DFT results

Formula; Symmetry; System; Theory; Calculated energy band gap [eV]; observed
Co₂RhRb₂S₄; Fmmm, orthorhombic; -; GGA-PBEsol; 0.35; -
mercury selenide (HgSe); Pmmn, orthorhombic; -; TASK; 0.29; HgSe (F-43m): band gap 0.0 eV (zero-gap material)
PbSnS2; Pmmn; (100) surface, 6.2 Å film; HSE06; 0.00; bulk PbSnS2 (Pnma): optical gap 1.05 eV
InGaAl3Sb5; R3m; (11-20) surface, 4.4 Å film; HSE06; 1.91; -
Rb₆TeSF₂; Fm3̄m, cubic; -; WC; 1.88; -
HgPdCs₂Cl₆; I4/mmm, tetragonal; (100) facet, 14.8 Å thick film; HSE06; 2.77; -
PtCoZr₄; I422, tetragonal; (100) facet, 9.7 Å thick film; GGA-PBEsol; 0.00; -
Sn₃TiS₈; P2/m, monoclinic; sheet, 2 ML; N12-SX; 1.38; -